Calculated properties

## half-Heusler TiPtGe [F-43m], temperature: 300
r²SCAN results
relative weight of four-phonon processes in the scattering of heat-conducting phonons at 300 K (r2SCAN Boltzmann transport): 3 %
phonon mean free path at 50% cumulative lattice thermal conductivity at 300 K (BTE, r2SCAN): 168.7 nm
r2SCAN gain in phonon thermal conductivity at 300 K with all elements monoisotopic: 3.4 %

## orthorhombic Rb2Pt3Se4 [Fmmm], temperature: 300
r2SCAN+rVV10 results
relative weight of four-phonon processes in the scattering of heat-conducting phonons at 300 K (r2SCAN Boltzmann transport): 17 %
phonon mean free path at 50% cumulative lattice thermal conductivity at 300 K (BTE, r2SCAN): 16.1 nm

## rhombohedral thorium nitride fluoride [R-3m], temperature: 300
r²SCAN results
relative weight of four-phonon processes in the scattering of heat-conducting phonons at 300 K (r2SCAN Boltzmann transport): 4 %
phonon mean free path at 50% cumulative lattice thermal conductivity at 300 K (BTE, r2SCAN): 37.3 nm

## orthorhombic BiSbO3 [Pna2_1], temperature: 300
r²SCAN results
relative weight of four-phonon processes in the scattering of heat-conducting phonons at 300 K (r2SCAN Boltzmann transport): 13 %
phonon mean free path at 50% cumulative lattice thermal conductivity at 300 K (BTE, r2SCAN): 12.7 nm

## rhombohedral Na2TiTeO6 [R3], temperature: 300
r²SCAN results
relative weight of four-phonon processes in the scattering of heat-conducting phonons at 300 K (r2SCAN Boltzmann transport): 6 %
phonon mean free path at 50% cumulative lattice thermal conductivity at 300 K (BTE, r2SCAN): 30.3 nm

## Na5PrW4O16 [I41/a], temperature: 300
r²SCAN results
relative weight of four-phonon processes in the scattering of heat-conducting phonons at 300 K (r2SCAN Boltzmann transport): 21 %
phonon mean free path at 50% cumulative lattice thermal conductivity at 300 K (BTE, r2SCAN): 5.1 nm

## orthorhombic CaHgSn2O6 [Pmn2_1], temperature: 300
r²SCAN results
relative weight of four-phonon processes in the scattering of heat-conducting phonons at 300 K (r2SCAN Boltzmann transport): 16 %
phonon mean free path at 50% cumulative lattice thermal conductivity at 300 K (BTE, r2SCAN): 32.0 nm

## orthorhombic CsP [P2_12_12_1], temperature: 300
r2SCAN+rVV10 results
relative weight of four-phonon processes in the scattering of heat-conducting phonons at 300 K (r2SCAN Boltzmann transport): 12 %
phonon mean free path at 50% cumulative lattice thermal conductivity at 300 K (BTE, r2SCAN): 3.6 nm

## Cs2ThO3 [C2/m], temperature: 300
r²SCAN results
relative weight of four-phonon processes in the scattering of heat-conducting phonons at 300 K (r2SCAN Boltzmann transport): 15 %
phonon mean free path at 50% cumulative lattice thermal conductivity at 300 K (BTE, r2SCAN): 2.7 nm

## orthorhombic SrHgSn2O6 [Pmn2_1], temperature: 300
r²SCAN results
relative weight of four-phonon processes in the scattering of heat-conducting phonons at 300 K (r2SCAN Boltzmann transport): 26 %
phonon mean free path at 50% cumulative lattice thermal conductivity at 300 K (BTE, r2SCAN): 2.4 nm

## monoclinic CsPtI5 [C2/m], temperature: 300
r2SCAN+rVV10 results
relative weight of four-phonon processes in the scattering of heat-conducting phonons at 300 K (r2SCAN Boltzmann transport): 11 %
phonon mean free path at 50% cumulative lattice thermal conductivity at 300 K (BTE, r2SCAN): 10.3 nm

## orthorhombic PbGa2O4 [Ama2], temperature: 300
r²SCAN results
relative weight of four-phonon processes in the scattering of heat-conducting phonons at 300 K (r2SCAN Boltzmann transport): 32 %
phonon mean free path at 50% cumulative lattice thermal conductivity at 300 K (BTE, r2SCAN): 3.9 nm

## cubic Cd4Al6O12Te [I-43m], temperature: 300
r²SCAN results
relative weight of four-phonon processes in the scattering of heat-conducting phonons at 300 K (r2SCAN Boltzmann transport): 7 %

## ZrBrCl [P-3m1], temperature: 300
r2SCAN+rVV10 results
relative weight of four-phonon processes in the scattering of heat-conducting phonons at 300 K (r2SCAN Boltzmann transport): 4 %
phonon mean free path at 50% cumulative lattice thermal conductivity at 300 K (BTE, r2SCAN): 64.1 nm

## monoclinic KLaPdO3 [C2/m], temperature: 300
r²SCAN results
relative weight of four-phonon processes in the scattering of heat-conducting phonons at 300 K (r2SCAN Boltzmann transport): 11 %
phonon mean free path at 50% cumulative lattice thermal conductivity at 300 K (BTE, r2SCAN): 32.0 nm

## Si3O4NCl [Cm], temperature: 300
r²SCAN results
relative weight of four-phonon processes in the scattering of heat-conducting phonons at 300 K (r2SCAN Boltzmann transport): 18 %
phonon mean free path at 50% cumulative lattice thermal conductivity at 300 K (BTE, r2SCAN): 23.4 nm